First-principles data

With DFT (PBE), we obtain for CoIrPt₄Ni₂Si₈ (space group Cm, monoclinic) an average distance between Ir and its 10 nearest neighbours of 2.640 Å and an average distance between Co and its 10 nearest neighbours of 2.587 Å.